First-principles data

* polar orthorhombic (Pca21) HfO2, (111) film at -3% biaxial strain, uniform polarization reversal with oxygen crossing the cation planes, through Pbcm: HSE06 on r2SCAN+rVV10 geometries (remark: not checked against measurements) barrier height for polarization switching 164.3 meV per formula unit
* ferroelectric orthorhombic ZrO2, potassium on the zirconium site (K(Zr)), in the growth that favours it most, with chemical potentials relative to the elements of -2.23 eV for K and -8.99 eV for Zr: r2SCAN with HSE06 band edges (remark: not checked against measurements) ΔE_f(q = +3) with the Fermi energy at the VBM 3.34 eV, ΔE_f(q = +2) with the Fermi energy at the VBM 4.31 eV, ΔE_f(q = 0) with the Fermi energy at the VBM 5.70 eV, ΔE_f(q = -1) with the Fermi energy at the VBM 6.82 eV, ΔE_f(q = -3) with the Fermi energy at the VBM 9.84 eV, E_form (E_F at midgap) 1.59 eV
* water-solvated anion C2H4NO2⁻, singlet; ligand, in any protonation state: glycinate: ωB97M-V/SMD//B3LYP-D4 with 12 explicit outer waters average total IAO charge on the outer-sphere water molecules -0.44 e
* TiN(111), with a full layer of O in the places of the next N, after adsorbing 19.4 F per nm², removal of one surface atom as TiF3(g), 0.93 nm² cell: rev-vdW-DF2//r2SCAN+rVV10 (remark: not checked against measurements; a rebuilt layer, which a real surface needn't reach; an upper bound) minimum removal energy over the sites sampled, any ligands coming from the surface 3.21 eV
* gaseous CHClBrI⁻, doublet, in loosely held pieces, anion of: bromochloroiodomethane: ωB97X-D3(BJ) E_ZPE 0.427 eV, ω_min (harmonic) 24 cm⁻¹, highest ν_harm 3069 cm⁻¹
* a shorted capacitor of wurtzite Al0.67Sc0.33N (0001) between Pt(001) electrodes, 8 cation planes thick, ordered alloy with zigzag chains of the rarer cation, fcc Pt strained to fit the film, abrupt single-domain model, planes counted from the interface that the polarization points away from: r2SCAN+rVV10 (remark: not checked against measurements; the electrode is strained by up to 5.8%) polar cation–anion off-centring along the film normal in cation layer 1 0.43 angstrom, polar cation–anion off-centring along the film normal in cation layer 2 0.50 angstrom, polar cation–anion off-centring along the film normal in cation layer 3 0.50 angstrom, polar cation–anion off-centring along the film normal in cation layer 4 0.51 angstrom, polar cation–anion off-centring along the film normal in cation layer 5 0.50 angstrom, polar cation–anion off-centring along the film normal in cation layer 6 0.49 angstrom
* anatase TiO2 supercell of 8 formula units with 1 Ti replaced by Sr and 1 O vacancy, lowest arrangement found, stress-free, space group P1, the ideal anatase cell's axes a ≤ b: GGA-PBEsol (remark: the same calculation in PBEsol on the r2SCAN+rVV10 structure missed its lab check; the anatase cell is probably only metastable; the anatase cell is partly reconstructed) aa component of the electronic dielectric tensor 5.73, high-frequency dielectric constant along b 5.17, electronic (ion-clamped) permittivity along c 5.49
* InGaZnO4 (P2/m), vacancy of In, Ga and Zn ordered in rows, charge -1, spin 1, on the In site with 6 O at a mean 2.19 Å, about C2h symmetry, nucleus: In with 6 O at 2.09 to 2.26 Å, 2.23 Å from the atom with the most spin, mean of 4 alike: r2SCAN on HSE06 geometries (remark: this charge is never the stable one; the isotropic part lacks core polarization) isotropic part of the ¹¹⁵In hyperfine interaction -41.5 MHz, axial component of the ¹¹⁵In hyperfine tensor, (A∥ − a_iso)/2 -1.22 MHz
* amorphous phase of In-Ga-Zn-O with 1:2:1 cation stoichiometry, Ga atom (bonded to 5 O; to 4 O without the defect; 2.55 Å from the defect) at an O vacancy holding two H (charge +2; as one H on metal and a hydroxyl; the missing O was bonded to 1 In, 2 Ga and 1 Zn; nearest metals Ga at 1.7 Å, Ga at 2.2 Å, In at 2.4 Å, Zn at 2.5 Å and Zn at 3.6 Å): r²SCAN (remark: such values missed their lab check; a learned potential made the glass) quadrupole interaction constant C_Q of the ⁷¹Ga nucleus -13.5 MHz, η (EFG) 0.55
* perovskite SrTiO3 with 2 Gd for Sr and 1 Sr vacancy in 8 formula units, lowest arrangement found, stress-free, space group Pmm2: r2SCAN+rVV10 (remark: not checked against measurements) Gd effective coordination number 8, largest Gd displacement magnitude u_max from ideal positions 0.70 angstrom, average Ti bond length 1.928 angstrom, minimum first-shell bond length R_min of Ti 1.825 angstrom, Ti effective coordination number 5.3, largest Ti displacement magnitude u_max from ideal positions 0.22 angstrom
* gaseous W(NH2)2(CO)5: ωB97X-D3(BJ) (remark: a species has a lower, rearranged form) dipole moment 0.97 D
* SiCl adsorbed on the Co(0001) surface: RPBE//rev-vdW-DF2 (remark: the same calculation in rev-vdW-DF2 missed its lab check; some starts fell apart, so it may be short-lived) energy of formation from SiH4(g), HCl(g) and H2(g) -1.40 eV
* gaseous Ta(NMe2)3, name: tris(dimethylamido)tantalum: binary-encounter-Bethe (BEB) theory on Hartree-Fock orbitals with an ωB97M-V threshold (remark: not checked against measurements; Hartree-Fock's electronic state may differ from DFT's) Maxwellian EII rate coefficient at kT_e = 2 eV 4.9e-15 m³/s, Maxwellian EII rate coefficient at kT_e = 3 eV 1.8e-14 m³/s, Maxwellian EII rate coefficient at kT_e = 5 eV 6.4e-14 m³/s, Maxwellian EII rate coefficient at kT_e = 10 eV 2.4e-13 m³/s
* splitting of Al(CH3)3I* into co-products Al(CH3)2I* and CH3* on the (111) face of copper: optB88-vdW//rev-vdW-DF2 (remark: this method puts whole depositions too far uphill; an adsorbate has partly split) reaction energy E_rxn, non-interacting separate adsorbates -0.19 eV
* Zr-doped wurtzite AlN with Zr on 6.25% of cation sites and charge-compensating vacancies on 2.08% of cation sites, (0001) film at -1% biaxial strain, one quasi-random Al44Zr3N48 cell: r2SCAN+rVV10 effective coordination number of aluminum 4.0, average bond length of Al 1.883 angstrom, effective coordination number of zirconium 3.9, average bond length of Zr 2.044 angstrom, effective coordination number of nitrogen 3.9, average bond length of N 1.889 angstrom
* wurtzite GaN with Zn on 8.33% of the cation sites and O on 8.33% of the anion sites, stress-free, one quasi-random Ga44Zn4N44O4 cell, single domain: r²SCAN (remark: not checked against measurements) C11 342 GPa, C12 130 GPa, C13 96 GPa, C33 378 GPa, C44 90 GPa
* P21/c monoclinic phase of HfO2 with La dopants on 6.25% of cation sites and Nb co-dopants on 6.25%, clamped to the polar phase's (001) plane at -2% biaxial strain, in its own lowest orientation, one quasi-random Hf28La2Nb2O64 cell: r2SCAN+rVV10 effective coordination number of lanthanum 6.6, average bond length of La 2.324 angstrom, effective coordination number of hafnium 6.6, average bond length of Hf 2.110 angstrom, effective coordination number of niobium 6.2, average bond length of Nb 2.023 angstrom
* reaction Ir(Me-amd)(CO)2* + O* → Ir(CH3NC(CH3)NCH2)(CO)2* + OH* on Ir(111), Me-amd: N,N'-dimethylacetamidinate: harmonic transition-state theory on r2SCAN+rVV10//rev-vdW-DF2 (remark: the same calculation in rev-vdW-DF2 missed its lab check on barriers) log10 of the forward reaction rate per site in s⁻¹ at unit coverages and 200 °C -0.9, log10 of the forward reaction rate per site in s⁻¹ at unit coverages and 300 °C 1.3, log10 of the forward reaction rate per site in s⁻¹ at unit coverages and 400 °C 2.9, log10 of the backward rate constant in site⁻¹ s⁻¹ at 300 °C and unit coverages 1.7
* gaseous HfEt⁻, triplet, anion of: ethylhafnium: ωB97X-D3(BJ) (remark: more diffuse functions might bind the anion more; the ion is at best metastable) r(Hf-C) (center to ligand) 2.242 angstrom
* reaction Al(N(CH3)2)(acac)* → Al(acac)* + N(CH3)2* on Al-terminated RuAl(100), acac: acetylacetonate: RPBE//rev-vdW-DF2 (remark: this method puts whole depositions too far uphill) reaction energy E_rxn, non-interacting separate adsorbates 0.86 eV
* amorphous Al2O3 with 7.2 OH per nm², reaction O-H* + SiH3Cl → O-SiH3* + HCl, 1.11 nm² cell: rev-vdW-DF2//r2SCAN+rVV10 (remark: r2SCAN+rVV10 missed its lab check on barriers; a higher saddle may lie on the way; includes a surface proton's move; one patch of a glass that a learned potential made; other bonds change too; the saddle may be that of another motion; the slab has a lower form) activation barrier relative to the adsorbed state 0.70 eV
* organosilicate glass (SiCOH) with CH3/Si = 2/3 (Si27C18O45H54 model), one CO molecule: r2SCAN+rVV10 (remark: not checked against measurements; the glass is a bond-switching model; in some cells a lower path may be missing, or the top is approximate, as no saddle converged, or one of the path's saddles is unconfirmed, so the barrier may be too low) median permeation activation energy E_P (5 cells, maximum along the most favorable pathway through the glass, measured from the free gas) 0.13 eV, E_top − E_gas for permeation, ZPE included (highest point of the easiest path through the glass above the free-gas level, 5-cell median) 0.16 eV, activation energy for diffusion, from the most stable site to the top of the easiest path through the glass (median of 5 cells) 0.40 eV, zero-point-corrected migration barrier (maximum along the most favorable pathway through the glass, referenced to the deepest site, median of 5 simulation cells) 0.40 eV
* NiSi (Pnma), Cu on Ni's site: r²SCAN defect relaxation volume (192-site supercell) 2.6 Å^3, nearest defect atom–Si distance 2.32 angstrom, Q_Bader(Cu), defect atom -0.25 e
* C (Fd-3m), arsenic–vacancy pair (As(C)–V(C)), charge -1, atom: C with 3 C at 1.51 to 1.55 Å and 1 As at 1.99 Å, 2.0 Å from the defect: PBEsol ΔSCF on r2SCAN geometries (remark: such values missed their lab check) E_B(C 1s) − E_B(C 1s, perfect crystal) -2.22 eV